First-principles data

Crystal & Case & Functional & Remark & Smallest bonded Mo–Mo distance [Å] & Longest Mo-Mo bond distance [Å] & Interatomic distance of the Mo-Co bond (substrate to adsorbate) [Å] \\
\hline
uncovered (110) face of molybdenum & surface Mo atom (bonded to 10 Mo, and to Co of the adsorbate; 0.1 Å above the adsorbate-free surface's top heavy atom) beside the adsorbed product of the step CoCp(CO)2 → Co(C5H5)(CO)* + CO*, coverage 0.89 per nm² & r2SCAN+rVV10 & the product may have lower forms & 2.65 & 3.28 & 2.62 \\